Computed values

## amorphous InGaZnO_x (In/Ga/Zn molar ratio 5/1/3), O atom (bonded to 4 In; 3.95 Å from the defect) at an O vacancy (charge +2; the missing O was bonded to 4 In; nearest metals In at 2.1 Å, In at 2.4 Å, In at 2.5 Å, In at 2.6 Å and Zn at 3.7 Å)
DFT-r2SCAN results
remark: such values missed their lab check; a learned potential made the glass; the sign means little, as η is near 1
NQCC C_Q for ¹⁷O: 2.12 MHz
asymmetry parameter η of the electric field gradient tensor: 0.94

## SiH3 adsorbed on bare C54-TiSi2(001), coverage 0.64 per nm², intact
optB88-vdW results
remark: the thin slab distorts; the surface is metastable, as it has a lower form
shortest interfacial H-Ti bond, adsorbate H to substrate Ti: 1.87 angstrom